Computed values

With transition-state theory on rev-vdW-DF2//r2SCAN+rVV10, we obtain for the reaction [C4H9S]* + MoCl5 → Cl* + [C4H9S]MoCl4 at a full inhibitor layer of butanethiol (bound by BuSH + OH* → C4H9S* + H2O; 5.7 per nm²) on wurtzite CoO(0001) with 5.7 bridging OH per nm² (a model of cobalt's native oxide) (1.40 nm² cell, gas at 10 Pa) (remark: not checked against measurements; a higher saddle may lie on the way; from a constrained structure, not a true saddle; in the adsorbed product the ligand only bridges to the surface; its electronic state is in doubt; other bonds change too; the separated products may be too high; this method nearly closes the oxide's gap; with estimated vibrations) a log10 of the net rate per site in s⁻¹, ignoring competing reactions (250 °C) of -16.6, a log10 of the net rate per site in s⁻¹, ignoring competing reactions (400 °C) of -13.0 and a log10 of the net rate per site in s⁻¹, ignoring competing reactions (550 °C) of -10.7.
Calculations on the reaction [C6H13S]* + Hf(NMe2)4 → NMe2* + [C6H13S]Hf(NMe2)3 (Hf(NMe2)4 = tetrakis(dimethylamido)hafnium) at a full inhibitor layer of hexanethiol (bound by HexSH → C6H13S* + ½ H2; 5.7 per nm²) on clean (0001) surface of ruthenium (surface cell area 1.57 nm², p = 10 Pa) with transition-state theory on r2SCAN+rVV10 (remark: not checked against measurements; from a constrained structure, not a true saddle; the final products' energy is unknown; with estimated vibrations) yield a log10 of the net rate per site in s⁻¹, ignoring competing reactions (150 °C) of -82.9, a log10 of the net rate per site in s⁻¹, ignoring competing reactions (250 °C) of -68.4 and a log10 of the net rate per site in s⁻¹, ignoring competing reactions (350 °C) of -58.4.
With transition-state theory on optB88-vdW//r2SCAN+rVV10, we obtain for the reaction N-H* + MoO2(acac)2 → N-MoO2(acac)* + Hacac (MoO2(acac)2 = bis(acetylacetonato)dioxomolybdenum) on AlN(0001) with every outermost Al atom capped, 75% by NH2 and 25% by NH3 (surface cell area 1.00 nm², p = 10 Pa) (remark: r2SCAN+rVV10 missed its lab check on sticking probabilities; a higher saddle may lie on the way; an unconfirmed saddle; an upper limit; crowded by its periodic images; from a constrained structure, not a true saddle; other bonds change too; the polar slab has an unscreened field) a log10 of the net rate per site in s⁻¹, ignoring competing reactions (150 °C) of -12.0, a log10 of the net rate per site in s⁻¹, ignoring competing reactions (250 °C) of -10.4, a log10 of the net rate per site in s⁻¹, ignoring competing reactions (350 °C) of -9.3 and a log10 of the net rate per site in s⁻¹, ignoring competing reactions (450 °C) of -8.4.
Calculations on the reaction O-H* + Hf(MeCp)2Me(OMe) → O-Hf(MeCp)2(OMe)* + CH4 (Hf(MeCp)2Me(OMe) = methoxo(methyl)bis(methylcyclopentadienyl)hafnium) on amorphous HfO2 surface with an OH density of 6.7 nm⁻² (surface cell area 1.19 nm², p = 10 Pa) with transition-state theory on r2SCAN+rVV10 (remark: this method missed its lab check on sticking probabilities; a lower path may exist; one patch of a glass that a learned potential made; with estimated vibrations) yield a log10 of the net rate per site in s⁻¹, ignoring competing reactions (150 °C) of 0.6, a log10 of the net rate per site in s⁻¹, ignoring competing reactions (250 °C) of 1.3, a log10 of the net rate per site in s⁻¹, ignoring competing reactions (350 °C) of 0.4 and a log10 of the net rate per site in s⁻¹, ignoring competing reactions (450 °C) of -0.3.